Calculated properties

SrAg3Al2 (P6/mmm) by DFT (r2SCAN) → N(E) within ~0.2 eV of EF 0.452 states/eV per atom